Simulation summary

| compound | space group | system | method | result | measured |
|---|---|---|---|---|---|
| tetragonal Al3Pd4La2Si | P-4m2 | lattice parameters set to La2Pd4Ga3Si values | SevenNet-0 (machine-learned potential) | GH 15.05 GPa; Young's modulus (Voigt–Reuss–Hill average) 42.93 GPa; elastic stiffness coefficient c11 120.5 GPa; elastic stiffness coefficient c12 72.57 GPa; elastic stiffness coefficient c13 91.64 GPa; elastic stiffness coefficient c33 123.6 GPa | - |
| monoclinic GaIn2KI4 | P2/m | - | DFT (PBEsol) | GH 7.25 GPa; Young's modulus (Voigt–Reuss–Hill average) 19.07 GPa; Hill-averaged Poisson ratio 0.316; longitudinal sound velocity vl (polycrystalline) 2.440 km/s; S-wave velocity of the polycrystalline material 1.266 km/s | - |
| MnFeCoNi | I-4m2 | - | SevenNet-l3i5 (machine-learned potential) | GH 78.24 GPa; Young's modulus (Voigt–Reuss–Hill average) 207.9 GPa; elastic stiffness coefficient c11 273.5 GPa; elastic stiffness coefficient c12 186.6 GPa; elastic stiffness coefficient c13 177.3 GPa; elastic stiffness coefficient c33 215.4 GPa | MnFeCoNi (Fm-3m): shear modulus = 77 GPa (polycrystal) |
| Fe2Ni12GaGe | I4/mmm | - | PET-OMat-S (machine-learned potential) | GH 86.48 GPa; Young's modulus (Voigt–Reuss–Hill average) 224.2 GPa; elastic stiffness coefficient c11 316.2 GPa; elastic stiffness coefficient c12 85.63 GPa; elastic stiffness coefficient c13 148.8 GPa; elastic stiffness coefficient c33 251.1 GPa | - |
| orthorhombic CdF2 | Pnma | - | PET-MAD-S 1.6+D3(BJ) (machine-learned potential) | GH 29.76 GPa; Young's modulus (Voigt–Reuss–Hill average) 81.05 GPa; Hill-averaged Poisson ratio 0.362; longitudinal sound velocity vl (polycrystalline) 4.419 km/s; S-wave velocity of the polycrystalline material 2.057 km/s; Debye temperature derived from elastic moduli 302.6 K | CdF2 (CaF2 type, Fm-3m): Debye temperature = 317 K (298 K, diffraction, X-ray Debye-Waller factors); CdF2 (Fm-3m): shear modulus = 33 GPa; CdF2 (fluorite, Fm-3m): Poisson's ratio = 0.36 (295 K, Hill average of single-crystal constants, ultrasonic pulse), longitudinal speed of sound = 4.838 km/s (295 K, Hill average of single-crystal constants, ultrasonic pulse), transverse speed of sound = 2.274 km/s (295 K, Hill average of single-crystal constants, ultrasonic pulse) |
| trigonal Co3Fe7 | P3m1 | - | MEAM (force field) | GH 58.81 GPa; Young's modulus (Voigt–Reuss–Hill average) 159.8 GPa; elastic stiffness coefficient c11 263.2 GPa; elastic stiffness coefficient c12 158.4 GPa; elastic stiffness coefficient c13 132.5 GPa; elastic stiffness coefficient c33 323.0 GPa | - |
| triclinic W2Nb2CN2 | P1 | - | PET-MAD-S 1.6 (machine-learned potential) | GH 109.4 GPa; Young's modulus (Voigt–Reuss–Hill average) 290.8 GPa; maximum zone-centre phonon frequency ω_max of the modelled cell 731.0 cm⁻¹; ΔE relative to the Imm2 configuration -12.82 meV per atom; Hill-averaged Poisson ratio 0.330; longitudinal sound velocity vl (polycrystalline) 5.960 km/s | - |
| monoclinic CF2OS | P2_1/c | - | rVV10 | GH 3.43 GPa; Young's modulus (Voigt–Reuss–Hill average) 9.31 GPa; Hill-averaged Poisson ratio 0.358 | - |